Calculated properties

[DD-RSH-CAM] ordered In0.25Al0.75P (space group P-43m), bromine-on-phosphorus substitution, an ordered alloy (remark: this charge state isn't settled): shortest Br–Al separation, defect charge +2 = 2.70 angstrom, off-center displacement of Br (charge state +2) = 0.01 angstrom, shortest Br–Al separation, defect charge +1 = 2.65 angstrom, off-center displacement of Br (charge state +1) = 0.00 angstrom, shortest Br–Al separation, defect charge 0 = 2.44 angstrom, off-center displacement of Br (charge state 0) = 0.94 angstrom